Computed values

GePb4Sn (space group P-3m1), P = 1 GPa by r²SCAN => near-Fermi-level density of states (DOS, window half-width ≈ 0.4 eV) 0.244 states/eV per atom
Pt4S3SeTe4 (space group P3m1) by r²SCAN (remark: doubtful) => near-Fermi-level density of states (DOS, window half-width ≈ 0.4 eV) 0.500 states/eV per atom